Computed values

HSE06+D3 run on SrPbO2 [P21/m], temperature: 300 finished: lattice thermal conductivity along the c axis at room temperature (BTE, HSE06) = 1.65 W/(m·K)
HSE run on PtGeS [Pca2_1, #29], temperature: 300 finished: lattice thermal conductivity along the c axis at room temperature (BTE, HSE06) = 31.20 W/(m·K)